Computed values

AuAg4 [I4/m] / HSE06 / bulk modulus B0: 98 GPa
CsRbPtCl₄Br₂ [I-4m2, No. 119] / PET-OMat-S (machine-learned potential) / bulk modulus B0: 8 GPa
CdGa₄P₄Se [R3m, No. 160] / PET-MAD-S 1.6 (machine-learned potential) / bulk modulus B0: 71 GPa
Ag₂CdGeTe₃Se [Cm, No. 8] / PBEsol / bulk modulus B0: 47 GPa